Computed values

CoBe3Al2 (space group R-3m), (0001) surface / DFT (r2SCAN) / r²SCAN adsorption energy of Cl: -2.05 eV / DFT-r2SCAN OH adsorption energy: -2.32 eV / atomic chlorine adsorption energy minus OH adsorption energy from the r²SCAN meta-GGA: 0.27 eV